First-principles data

Compound; Functional; Remark; Gibbs free energy change on adsorption (harmonic) at 200 °C and 10 Pa [eV]; Gibbs free energy change on adsorption (harmonic) at 300 °C and 10 Pa [eV]; Gibbs free energy change on adsorption (harmonic) at 400 °C and 10 Pa [eV]
atomic Br adsorbed on Mo(321); rev-vdW-DF2; this method missed its lab check on binding energies; -3.25; -3.04; -2.84